First-principles data

Within DFT (PBEsol), VHfSi2 (P21/m) is found to have a D_calc of 7.968 g/cm^3, an average nearest-neighbour interatomic distance of 2.484 Å, a cell parameter a of 5.015 Å, a b lattice parameter of 3.675 Å, a unit cell dimension c of 6.467 Å and a β (conventional cell) of 92.68 deg. Within PET-OMat-S (machine-learned potential), Cd2AsCl (P3m1, no. 156) (under 1.5 GPa) (remark: without LO-TO splitting) is found to have a top zone-centre optical mode of 213 1/cm. HfWO5 (Pm, no. 6) ((001) in-plane biaxial strain of +2%, no out-of-plane cell relaxation) was studied in DFT (PBEsol), where its average nearest-neighbour interatomic distance equals 1.906 Å, its shortest O nearest-neighbour distance equals 1.802 Å and its longest O–neighbour distance in the first coordination sphere equals 2.187 Å. Within WC, VNb5N6 (P-6m2, no. 187) is found to have a density of states within about 0.4 eV of the Fermi energy of 0.279 states/eV per atom.